| Crystal | Symmetry | experiment | Functional | Formation energy [eV/atom] |
|---|---|---|---|---|
| chromium(II) sulfide | #15 | formation enthalpy -155.6 kJ/mol (monoclinic, 298 K) | r2SCAN+rVV10 | -0.89 |